Calculated properties

At the harmonic transition-state theory on optB88-vdW//rev-vdW-DF2 level, the reaction Mo(C6H6)2* → Mo(cyclo[CCHCHCHCHCH])(C6H6)* + H* on Mo(321) precovered with 10.8 H per nm² (periodic surface cell of 1.67 square nanometres) (remark: the same calculation in rev-vdW-DF2 missed its lab check on clean surfaces' barriers; may be too fast, as any rise to the separated fragments isn't counted) shows a log10 of the probability of reaction per impinging gas molecule at 300 °C, provided the layer does not block it of 0.0.
At the harmonic transition-state theory on optB88-vdW//rev-vdW-DF2 level, the bond-breaking step CH₃OH* → CH₃O* + hydrogen adatom on iridium (111) with a preadsorbed CO density of 3.9 nm⁻² (periodic surface cell of 1.03 square nanometres) (remark: the same calculation in rev-vdW-DF2 missed its lab check on clean surfaces' barriers; any barrier to entering the layer is left out) shows a log10 of the probability of reaction per impinging gas molecule at 300 °C, provided the layer does not block it of -4.3.
According to harmonic transition-state theory on optB88-vdW//rev-vdW-DF2, the reaction Ru(CO)4* → Ru(CO)3* + CO* on Ru(0001) precovered with 3.9 CO per nm² (1.02 nm² cell) (remark: the same calculation in rev-vdW-DF2 missed its lab check on clean surfaces' barriers; the barrier may be far too high, as the top wasn't joined to the reactant; no saddle, as the path falls straight to the products; may be too fast, as any rise to the separated fragments isn't counted) has a log10 of the probability of reaction per impinging gas molecule at 300 °C, provided the layer does not block it of 0.0.
According to harmonic transition-state theory on r2SCAN+rVV10//rev-vdW-DF2, conversion of surface-bound Rh(N,N′-dimethylacetamidinato)(CO)₂ into Rh(CH₃NC(CH₃)NCH₂)(CO)₂* and an adsorbed H atom on a (111) rhodium surface with a coadsorbed CO layer of 7.6 per nm² (1.57 nm² cell, Me-amd: N,N'-dimethylacetamidinate) (remark: the same calculation in rev-vdW-DF2 missed its lab check on clean surfaces' barriers; any barrier to entering the layer is left out; the slab's lower magnetic state isn't used; may be too fast, as any rise to the separated fragments isn't counted) has a log10 of the probability of reaction per impinging gas molecule at 300 °C, provided the layer does not block it of 0.0.